Simulation summary

In7P4As3 [R3m], R3m-ordered, unlike-pair fraction 43% by MS0 -> configurational energy relative to the ordered R3m structure containing 29% unlike pairs 0.264 meV per atom
Ge5SSe3Te [R3m], R3m order with 7% unlike pairs by SevenNet-l3i5 (machine-learned potential) -> configurational energy relative to the ordered R3m structure containing 29% unlike pairs -0.420 meV per atom